Computed values

compound; symmetry; system; theory; remark; result
Li2SrGeSe2S2; Fmm2, orthorhombic; -; EV93; -; electron effective mass 0.47 m_e
HgPbS2; P-4m2, tetragonal; P = 0.5 GPa; PBE0+SOC; -; computed smallest direct gap 2.193 eV
MgScZr; P3m1; -; DFT-HSE06; without LO-TO splitting; highest zone-center phonon 228 cm-1
CdZnSn2As4; I-4, tetragonal; P = 1.5 GPa; DFT-PBEsol; -; computed band gap 0.00 eV
YCuZn; Cmcm; -; DFT-PBEsol; -; "lowest optical phonon at the zone centre (negative if imaginary) 93.11 cm⁻¹; electron-phonon coupling constant λ 0.396; electrons' mean free path at 300 K 6.389 nm"
NaLi3B2F10; C2/m, monoclinic; -; vdW-DF-cx; doubtful: the cell and its end members may not have kept one structure; energy of mixing from Li2BF5 and Na2BF5 in the I41/amd structure 0.552 meV/atom
Hf3W2; R-3m, rhombohedral; -; DFT-PBEsol; -; "elastic constant C33 279.1 GPa; elastic constant C44 65.70 GPa; Poisson's ratio (Hill average) 0.295; longitudinal speed of sound in a polycrystal 4.039 km/s; transverse speed of sound in a polycrystal 2.176 km/s; elastic Debye temperature 272.0 K"
Mo3WN2; Pmm2; +1% uniaxial strain along [001]; MN15-L; -; density of states within about 0.2 eV of the Fermi level 0.355 states/eV per atom